Calculated properties

Q: What does ωB97M-V/SMD//B3LYP-D4 give for the aqueous oxidation of the Ge-Ge bond of GeH(GeH3)2-GeH3 (a cluster model of germanium) by ClO⁻ (3 further explicit waters, etchant at 1 mol/L, one-step oxidation) (remark: this method missed its lab check)?
A: The complexation free energy at 25 °C (reactant complex minus separated reactants) is 25.3 kJ/mol, the Gibbs energy of the transition state relative to the separated reactants (2 Ge-O bonds form, Ge-Ge breaks and O-Cl breaks, 25 °C) is 123.2 kJ/mol and the free energy of the product complex with respect to the isolated reactants at 25 °C is -293.2 kJ/mol.

Q: What does LC-ωPBE-D3(BJ)/SMD//B3LYP-D4 give for Si–Ge bond oxidation by aqueous H2O2/HCl in the Si(OH)3-GeH3 cluster model of SiGe (3 further explicit waters, etchant at 1 mol/L, its parts already together, multistep oxidation) (remark: this method missed its lab check)?
A: The complexation free energy at 25 °C (reactant complex minus separated reactants) is 14.0 kJ/mol, the free energy of TS1 with respect to the isolated reactants at 25 °C (Si–O formation with 2 H transfers) is 57.9 kJ/mol, the free energy of the adduct intermediate relative to the isolated reactants at 25 °C is 54.0 kJ/mol, the G(TS2) − G(separated reactants) at 25 °C (TS2: Ge–O formation, Si–Ge and O–O cleavage, H transfer) is 112.2 kJ/mol and the free energy of the product complex with respect to the isolated reactants at 25 °C is -466.4 kJ/mol.

Q: What does LC-ωPBE-D3(BJ)/SMD//B3LYP-D4 give for the reaction of aqueous HF with Si(SiH3)3-H (a cluster model of silicon) that breaks the Si-H bond (2 further explicit waters, etchant at 1 mol/L, associative path) (remark: this method missed its lab check)?
A: The complexation free energy at 25 °C (reactant complex minus separated reactants) is 29.8 kJ/mol, the free energy of the adduct intermediate relative to the isolated reactants at 25 °C is 124.0 kJ/mol, the G_rel of TS2 (Si-H scission, 2 H transfers, T = 25 °C, isolated reactants as zero) is 141.6 kJ/mol and the free energy of the product complex with respect to the isolated reactants at 25 °C is -16.6 kJ/mol.

Task: estimate the ωB97M-V/C-PCM//B3LYP-D4 result for the aqueous cleavage of the Si-Sb bond of SiH2(OH)-SbH2 (a cluster model of antimony-doped silicon) by water (helped by NH3) (3 further explicit waters, etchant at 1 mol/L, associative path) (remark: this method missed its lab check).
Answer: complexation free energy at 25 °C (reactant complex minus separated reactants) 18.2 kJ/mol, Gibbs free energy of the first transition state (Si-O bond formation and H transfer) relative to the separated reactants at 25 °C 49.1 kJ/mol, G(first intermediate, adduct) − G(separated reactants) at 25 °C 41.2 kJ/mol, Gibbs free energy of TS2 (Si–Sb bond cleavage) relative to the separated reactants at 25 °C 49.6 kJ/mol, relative Gibbs energy ΔG of INT2 (bond cleaved, incoming group bound to the central atom, 25 °C, separated reactants as zero) -19.7 kJ/mol and TS3 free energy referenced to the free reactants (H transfer, 25 °C) 11.2 kJ/mol

Task: estimate the r2SCAN-D4/SMD//B3LYP-D4 result for Si–Si scission by NH2O⁻(aq) at SiF-Si in a Si(111) cluster model (corner site, H-terminated Si10 cage) (3 further explicit waters, etchant at 1 mol/L, associative path) (remark: this method missed its lab check).
Answer: complexation free energy at 25 °C (reactant complex minus separated reactants) 24.0 kJ/mol, G_rel of the 1st TS (forming Si–O bond, 25 °C, zero at separated reactants) 28.7 kJ/mol, G(first intermediate, adduct) − G(separated reactants) at 25 °C -17.7 kJ/mol, Gibbs energy of the second transition state relative to the separated reactants (Si-O forms and Si-Si breaks, 25 °C) 39.2 kJ/mol, relative Gibbs energy ΔG of INT2 (bond cleaved, incoming group bound to the central atom, 25 °C, separated reactants as zero) 23.7 kJ/mol and TS3 free energy referenced to the free reactants (H transfer, 25 °C) 14.9 kJ/mol

Q: What does ωB97M-V/SMD//B3LYP-D4 give for the reaction SiH(SiH3)2-SiH3 + F⁻ (Si-Si cleavage, aqueous, Si cluster model) (1 further explicit water, etchant at 1 mol/L, associative path) (remark: this method missed its lab check; with so few waters the separated reactants lie too high, so the etchant seems too reactive)?
A: The complexation free energy at 25 °C (reactant complex minus separated reactants) is 16.6 kJ/mol, the G(first intermediate, adduct) − G(separated reactants) at 25 °C is 12.6 kJ/mol, the Gibbs free energy of TS2 (Si–Si bond cleavage) relative to the separated reactants at 25 °C is 71.3 kJ/mol, the relative Gibbs energy ΔG of INT2 (bond cleaved, incoming group bound to the central atom, 25 °C, separated reactants as zero) is 59.0 kJ/mol, the ΔG(TS3) vs. separated reactants (Si–O formation, H transfer, 25 °C) is 68.7 kJ/mol and the free energy of the product complex with respect to the isolated reactants at 25 °C is -49.5 kJ/mol.

Task: estimate the LC-ωPBE-D3(BJ)/SMD//B3LYP-D4 result for the aqueous cleavage of the Si-N bond of Si(NH2)(OH)2-NH2 (a cluster model of silicon nitride) by F⁻ with NH4⁺ (3 further explicit waters, etchant at 1 mol/L, its parts already together, associative path) (remark: this method missed its lab check).
Answer: complexation free energy at 25 °C (reactant complex minus separated reactants) 24.0 kJ/mol, G_rel of the 1st TS (forming Si–F bond, 25 °C, zero at separated reactants) 44.6 kJ/mol, G(first intermediate, adduct) − G(separated reactants) at 25 °C 33.0 kJ/mol, Gibbs free energy of the second intermediate (adduct) relative to the separated reactants at 25 °C -13.4 kJ/mol, ΔG(separated reactants → Si-N cleavage TS3) at 25 °C 12.6 kJ/mol and free energy of the product complex with respect to the isolated reactants at 25 °C -47.6 kJ/mol

Task: estimate the ωB97M-V/C-PCM//B3LYP-D4 result for the aqueous cleavage of the Si-N bond of Si(NHSiH3)3-NH2 (a cluster model of silicon nitride) by HO2⁻ (keeping its O-O bond) (3 further explicit waters, etchant at 1 mol/L, associative path) (remark: this method missed its lab check).
Answer: complexation free energy at 25 °C (reactant complex minus separated reactants) 22.4 kJ/mol, G_rel of the 1st TS (forming Si–O bond, 25 °C, zero at separated reactants) 41.6 kJ/mol, G(first intermediate, adduct) − G(separated reactants) at 25 °C 22.2 kJ/mol, G_rel of the 2nd TS (H transfer, 25 °C, reference: reactants at infinite separation) 45.6 kJ/mol and free energy of the product complex with respect to the isolated reactants at 25 °C -26.2 kJ/mol